Simulation summary

HSE06 predicts that Be at an interstitial site adjacent to substitutional Fe on the Ga site in hexagonal GaN (charge +2, spin 5/2, about Cs symmetry, nucleus: Ga with 4 N at 1.93 to 1.95 Å, 3.21 Å from the atom with the most spin, mean of 2 alike) has a quadrupole coupling eQVzz/h of ⁶⁹Ga of -6.76 MHz, a field-gradient asymmetry η of 0.64, a net spin on the atom (in its Voronoi cell) of 0.010 electrons, a net s spin on the atom (in its PAW sphere) of 0.002 electrons, a net p spin on the atom (in its PAW sphere) of 0.005 electrons and a net d spin on the atom (in its PAW sphere) of 0.004 electrons. HSE06 predicts that C on O's site next to Sn on Ga's site in β-Ga2O3 (C2/m) (charge 0, spin 1/2, on the Ga site with 6 O at a mean 2.00 Å and the O site with 3 Ga at a mean 1.87 Å, about Cs symmetry, nucleus: Ga with 3 O at 1.86 to 1.89 Å and 1 C at 1.87 Å, 1.87 Å from the atom with the most spin, mean of 2 alike) (remark: this charge is never the stable one) has a quadrupole coupling eQVzz/h of ⁶⁹Ga of -39.2 MHz, a field-gradient asymmetry η of 0.50, a net spin on the atom (in its Voronoi cell) of 0.011 electrons, a net s spin on the atom (in its PAW sphere) of -0.009 electrons, a net p spin on the atom (in its PAW sphere) of -0.004 electrons and a net d spin on the atom (in its PAW sphere) of 0.014 electrons.